First-principles data

We ran rev-vdW-DF2 with spin-orbit coupling on a bilayer of GaSe-type GaInSe2 (Se-In-Ga-Se from the bottom) on ZrSe2 in AbC BaaB stacking (sites lettered from the bottom, anions in capitals, strained to a common lattice) (remark: not checked against measurements) and found that its absolute Γ-point VBM position (referenced to the vacuum above) is -5.520 eV, its contribution of layer 1 from the bottom to the valence band maximum is 92 %, its contribution of layer 2 from the bottom to the valence band maximum is 8 %, its energy of the conduction band bottom at M with the top-side vacuum level set to zero is -5.091 eV, its layer-resolved CBM weight (layer 1, numbered bottom to top) is 99 % and its layer-resolved CBM weight (layer 2, numbered bottom to top) is 1 %.
We ran ωB97M-V/C-PCM//B3LYP-D4 on aqueous F⁻ attack on cluster-modeled low-k organosilicate (Si(CH₃)(OH)₂-OSiH₃) with Si-O bond rupture (6 added explicit waters, c(etchant) = 1 mol/L, along the associative path) (remark: this method missed its lab check; the change with temperature is unreliable) and found that its log10 of the per-bond transition state theory rate in s⁻¹ at 80 °C in 1 M etchant is 3.1.
We ran r2SCAN on vacancy-assisted Ge migration in HfC (hafnium carbide) (Fm3̄m, no. 225) (substitutional on the Hf site, paired with V_Hf) (remark: not checked against measurements) and found that its vacancy–solute binding energy, positive for attraction is 2.06 eV.
We ran ωB97M-V//ωB97X-D3(BJ) on an intermediate of the gas-phase ligand exchange W(CH3)6 + Zn(C2H5)2 → W(C2H5)(CH3)5 + Zn(C2H5)(CH3) (singlet, with both the old and the new bonds) (remark: not checked against measurements) and found that its ΔH_298 with respect to the isolated reactants is -11.4 kJ mol⁻¹.
When the reaction Ir(C2H4)(acac)* → Ir(acac)* + C2H4* on Ir(100) (acac: acetylacetonate) is calculated with harmonic transition-state theory on rev-vdW-DF2 (remark: this method missed its lab check on barriers), the decadic logarithm of the forward rate coefficient in s⁻¹ at 200 °C is -0.5, the decadic logarithm of the forward rate coefficient in s⁻¹ at 300 °C is 1.8, the decadic logarithm of the forward rate coefficient in s⁻¹ at 400 °C is 3.5 and the 300 °C reverse rate constant per site at unit coverages, log10(k/s⁻¹) is 1.9.
We ran PBEsol on the band of the Si-O stretch of OH bonded to Si (mixed with the motion of the slab's own bonds; the higher in wavenumber of 2 such; one mode per cell) at the reacting site before the step O-HfCl3* + H2O → O-HfCl2(OH)* + HCl (earlier: HfCl4 binds at O-H and loses Cl as HCl) on alpha-cristobalite SiO₂ (101) surface carrying 4.9 × 10¹⁴ single silanols/cm² (1.6 nm² surface cell) (remark: such values missed their lab check in r2SCAN+rVV10) and found that its ω_harm is 975 1/cm.
We ran r2SCAN+rVV10//rev-vdW-DF2 on NH₂NH on Ru(0001) with 3.1 Me-amd nm⁻² preadsorbed (1.59 nm² cell, Me-amd: N,N'-dimethylacetamidinate) (remark: the same calculation in rev-vdW-DF2 missed its lab check on clean surfaces) and found that its ΔE_form (ref. NH₃(g) and H₂(g)) is 0.96 eV.
When a Ga atom (bonded to 4 O; 2.96 Å from the defect) at an O vacancy holding one H (charge -1; as H on metal; the missing O was bonded to 1 In and 3 Zn; nearest metals In at 1.6 Å, Zn at 2.0 Å, Zn at 2.0 Å, Zn at 2.2 Å and Zn at 3.1 Å) in a-InGaZnO (In:Ga:Zn = 2:1:3) is calculated with r2SCAN (remark: such values missed their lab check; a learned potential made the glass; it may ionize in a larger cell; metals trap two of the electrons, and in HSE06 such forms are almost never as stable as charge +1), the C_Q (e²qQ/h) of ⁷¹Ga is -15.7 MHz and the quadrupolar asymmetry parameter η_Q is 0.70.
We ran LDA + Kubo-Greenwood on PBEsol geometries on random substitution of copper by zinc in Cu (copper) (Fm3̄m, no. 225) (5.8 defects per 100 lattice sites, static lattice, directionally averaged) and found that its residual resistivity ρ_0 is 1.2 μΩ-cm and its ratio of residual resistivity ρ_0 to defect content is 0.21 μΩ cm per % of sites.
When the sublimation V2(OiPr)8(s) → V2(OiPr)8(g) (1 formula unit per primitive cell of the P1̄ molecular crystal) is calculated with rev-vdW-DF2 (remark: this method missed its lab check on differences between like compounds), the zero-point energy contribution to the sublimation enthalpy is -2.4 kJ mol⁻¹.
We ran detailed balance with unit sticking on RPBE//rev-vdW-DF2 on Al(CH3)I2 adsorbed on Al/Cu-terminated θ-CuAl2(101) (remark: the same calculation in rev-vdW-DF2 missed its lab check on binding energies; some starts fell apart, so it may be short-lived) and found that its log10 of the thermal desorption rate constant k_des in s⁻¹ at 200 °C is 10.4, its log10 of the thermal desorption rate constant k_des in s⁻¹ at 300 °C is 11.5 and its log10 of the thermal desorption rate constant k_des in s⁻¹ at 400 °C is 12.3.
We ran r2SCAN+rVV10 on a C atom (in C9H17N2Zr; bonded to 3 H and N; 1.8 Å above the adsorbate-free surface's top heavy atom; one of 3 alike) of the adsorbed product of the step O-H* + ZrCp(NMe2)3 → O-Zr(C5H5)(NMe2)2* + HNMe2 on hydroxylated (111) surface of bixbyite-type In₂O₃ with a bridging OH coverage of 3.4 nm⁻² (θ = 0.56 nm⁻²) (remark: the product may have lower forms) and found that its minimum bond distance r_min(C–H) is 1.09 Å, its d_max(C–H) is 1.10 Å and its bond distance R(C–N) is 1.47 Å.